Al2GaZr (space group #139) (external pressure of 20 GPa) was studied in MACE-MPA-0 (machine-learned potential), where its atomic volume equals 14.9 Å³ per atom.